Computed values

rev-vdW-DF2//r2SCAN+rVV10 run on hydroxylated (101) surface of α-cristobalite SiO₂, 4.9 OH nm⁻², all single silanols, reaction O-H* + SiMe3(OMe) → O-SiMe2(OMe)* + CH4 (first ligand exchange), 1.63 nm² cell (remark: not checked against measurements) finished: adsorption energy before reaction (negative if bound) = -0.75 eV, reaction energy (from the separated reactants to the separated products) = -1.77 eV, reaction energy (from the separated reactants to the adsorbed products, before desorption) = -1.93 eV, desorption energy of the gaseous product = 0.15 eV
LAK on r2SCAN geometries run on amorphous-phase InGaZnO₄, O atom (bonded to 1 In and 2 Ga; 3.86 Å from the defect) at an O vacancy (charge +2; the missing O was bonded to 2 In and 1 Zn; nearest metals Zn at 2.1 Å, In at 2.2 Å, In at 2.4 Å, Ga at 3.1 Å and Ga at 3.4 Å) (remark: such values missed their lab check; a learned potential made the glass) finished: quadrupole coupling C_Q of ¹⁷O = 5.14 MHz